First-principles data

Within r2SCAN, a PKA on the Al sublattice of aluminum arsenide in F-43m (one 17.2 eV recoil event along [1 1 0.17] in a 144-atom cell at 0 K, 4-fold coordinated by As, launched 28° from the vector to a bonded neighbour, initial line of flight passing 0.5 Å from the Al atom 4.0 Å ahead) (remark: not checked against measurements) is found to have a stored energy of the relaxed damage of 5.43 eV. Within RPBE on r2SCAN geometries, a PKA on the Ga sublattice of gallium nitride in P6₃mc (wurtzite phase, 42.8 eV PKA bonded to 4 N, 192 atoms, T = 0 K, launched ~3° off [0001] and 3° off the vector to a bonded neighbor, aimed to miss the N atom 1.9 Å ahead by 0.1 Å, one MD run) (remark: not checked against measurements) is found to have a stored energy of the relaxed damage of 7.69 eV. Within r2SCAN molecular dynamics, a recoiling B atom in BN in F-43m (bonded to 4 N, 184-atom cell at 0 K, kicked along [-1 -0.72 0.65], 11° from pointing at a bonded neighbour, on a line that passes 0.3 Å from the N atom 1.5 Å ahead) (remark: not checked against measurements) is found to have a stored energy of the relaxed damage for a recoil energy of 35.7 eV of 14.59 eV. Within r2SCAN molecular dynamics, a PKA on the Se sublattice of tungsten diselenide (2H polytype, coordination 3 to W, 150-atom box at 0 K, r2SCAN+rVV10-relaxed lattice, recoil direction about 3° from [0001], 47° away from a neighbour bond, impact parameter 0.2 Å relative to the Se atom 3.3 Å ahead) (remark: not checked against measurements; run without spin, though a magnetic state lies lower) is found to have a stored energy of the relaxed damage for a recoil energy of 42.8 eV of 8.15 eV. A PKA on the Te sublattice of antimony telluride (tetradymite structure, recoil atom with 6 Sb bonds, 140-atom supercell at 0 K, r2SCAN+rVV10 equilibrium lattice, kicked along [0.09 0.91 -1 -0.23], 41° off the nearest bond, line of flight 0.9 Å from the Te atom 4.3 Å ahead) was studied in r2SCAN molecular dynamics (remark: not checked against measurements), where its stored energy of the relaxed damage for a recoil energy of 17.2 eV equals 3.41 eV.